revTPSS run on SrAl2TiO6 (P4/mmm, No. 123) finished: calculated E_g (direct) = 0.907 eV
DFT (PBE) run on Sn2Mo2S7Se (Pm, No. 6) (remark: doubtful: it includes the strain energy of another functional's geometry) finished: formation enthalpy = -0.29 eV atom⁻¹
AM05 run on Hf4Nb (P-3m1, No. 164), at 1.5 GPa finished: near-Fermi-level density of states (DOS, window half-width ≈ 0.2 eV) = 0.895 states/eV per atom
PBE0 run on CdZnAl4O8 (F-43m, No. 216) finished: calculated bandgap energy = 5.74 eV